Computed values

1. triclinic Sn3Ge3Se2Te4 in P1, triclinic: HSE calculated widest gap near the Fermi level 0.697 eV, calculated gap between filled and empty levels 0.697 eV
2. B5P2AsSb2 in C2: r²SCAN lattice constant a 10.86 Å, lattice constant b 4.866 Å, lattice constant c 7.677 Å, density 5.023 g/cm³, mean distance to the nearest neighbour 2.036 Å, β of the conventional cell 134.9 °
3. monoclinic Sr6TeS4Se in C2/m, monoclinic: HSE energy of formation -2.21 eV per atom
4. monoclinic IrSnS4 in C2/m, monoclinic, sheet, 1-layer: LDA calculated band gap 0.00 eV
5. trigonal HfSnS2Te2 in P3m1, trigonal, neutral S monovacancy (next to 3 Hf), 24-atom supercell: optB88-vdW density of states within about 0.4 eV of the Fermi level 0.518 states/eV per atom
6. hexagonal BaGe2 in P6/mmm, hexagonal: GGA-PBEsol (remark: doubtful) density of states within about 0.4 eV of the Fermi level 0.517 states/eV per atom
7. V2Co2Zn in P4/mbm: HSE density of states within about 0.2 eV of the Fermi level 0.420 states/eV per atom
8. rhombohedral Ba2NH in R3m, rhombohedral, neutral native H interstitial, 28-atom supercell: GGA-PBEsol calculated widest gap near the Fermi level 1.268 eV, calculated gap between filled and empty levels 0.000 eV
9. Nb2MoCo in Fm-3m, (110) surface, 6.6 Å film: HISS (remark: doubtful) work function 4.55 eV
10. monoclinic Y3Au2Ge4 (010) in C2/m, monoclinic, 4.4 Å thick film: GGA-PBEsol work function 4.19 eV
11. monoclinic Au6AgSn5 in Pm, monoclinic, neutral Sn monovacancy (site 5 of 5), 24-atom supercell: r²SCAN density of states within about 0.4 eV of the Fermi level 0.360 states/eV per atom
12. ZrNb4CrC6 in P2/m, neutral C vacancy (site 1 of 4), 24-atom cell: GGA-PBEsol (remark: not the ground state) density of states within about 0.4 eV of the Fermi level 0.418 states/eV per atom, spin polarisation near the Fermi level 11.86 %, net spin moment of the cell 2.89 μB, largest spin moment on one atom 1.717 μB
13. rhombohedral Zr2Al2Si2C5 in R-3m, rhombohedral, neutral antisite Si on the Zr sublattice, 33-atom supercell, referenced to the pure elements: PET-OMat-S (machine-learned potential) defect formation energy 4.02 eV
14. wurtzite GaAs in P63mc, Br substituting for As, 1 in 24: HLE16 calculated widest gap near the Fermi level 0.634 eV, calculated gap between filled and empty levels 0.000 eV [measured: undoped GaAs (phase not stated): band gap = 1.43 eV (near room temperature)]
15. Mo2Ru3Ni in P3m1, (11-20) surface, 8.1 Å film: r2SCAN+rVV10 work function 4.30 eV
16. cubic Mn2IrAl in F-43m, cubic: GGA-PBEsol (remark: doubtful) elastic Debye temperature 465.0 K
17. monoclinic YLuH2O2S2 in Pm, monoclinic: r²SCAN transverse speed of sound in a polycrystal 2.687 km/s, elastic Debye temperature 361.8 K
18. orthorhombic CdHg3S2Te2 in Amm2, orthorhombic: Stillinger-Weber (force field) bulk modulus 50 GPa
19. tetragonal CrHfCN in P4/mmm, tetragonal, C-site Si, 1 in every 8 substituted: GGA-PBEsol density of states within about 0.4 eV of the Fermi level 0.436 states/eV per atom, net spin moment of the cell 0.000 μB, largest spin moment on one atom 2.264 μB
20. Sc2Ni2In, (100) film, about 7 Å thick (on the ordered crystal's own axes), with Fe for the outermost Ni: GGA-PBEsol density of states within about 0.2 eV of the Fermi level 1.212 states/eV per atom, spin polarisation near the Fermi level -43.68 %, largest spin moment on one atom 2.156 μB
21. monoclinic In6Al4P7NAs2 in Pm, monoclinic: r²SCAN mean distance from N to its nearest neighbour 1.998 Å, mean distance from P to its nearest neighbour 2.416 Å
22. cubic BaMg3 (110) in Fm-3m, cubic, 11.0 Å thick film: vdW-DF-cx (remark: doubtful: it includes the strain energy of another functional's geometry) surface energy 0.84 J/m²
23. LiAuS2 in C2/m, (100) surface, 13.4 Å film: GGA-PBEsol surface energy 0.24 J/m²
24. monoclinic Ti6C2NO3 in C2/m, monoclinic, neutral C monovacancy, 36-atom supercell: r²SCAN mean outward shift of the defect site's first shell of neighbours -0.010 Å, largest shift of a host atom 0.054 Å
25. Nb5Si3 in Fmmm, Mg substituting for Nb (11-fold site), 1 in 20: rev-vdW-DF2 density of states within about 0.4 eV of the Fermi level 0.408 states/eV per atom
26. orthorhombic Mg4La2PtPd in Amm2, orthorhombic, La-site Ba (next to 10 Mg and 3 Pd), 1 in every 6 substituted: r²SCAN density of states within about 0.4 eV of the Fermi level 0.539 states/eV per atom
27. tetragonal Ti2Pt2Cu2InAl in P-4m2, tetragonal: GGA-PBEsol density of states within about 0.4 eV of the Fermi level 0.444 states/eV per atom
28. trigonal LaLuO3 (11-20) in P3m1, trigonal, 5.6 Å thick film: GGA-PBEsol calculated smallest direct gap 2.875 eV [measured: bulk LaLuO3 (perovskite, Pnma): optical gap = 5.6 eV]
29. orthorhombic NbGeTe4 in Cmc2_1, orthorhombic: r2SCAN-L (remark: doubtful: it includes the strain energy of another functional's geometry) energy of formation -0.26 eV per atom
30. monoclinic Hf2IrPd (001) in C2/m, monoclinic, 19.9 Å thick film: BEEF-vdW (remark: doubtful: it includes the strain energy of another functional's geometry) surface energy 1.88 J/m²
31. Y2Pd2In, (100) film, ≈8 Å thick, Pd → Cu substitution at the outermost Pd sites: LDA density of states within about 0.2 eV of the Fermi level 0.792 states/eV per atom
32. monoclinic Ga2PAs (010) in P2_1/m, monoclinic, 17.6 Å thick film: WC electron affinity 4.26 eV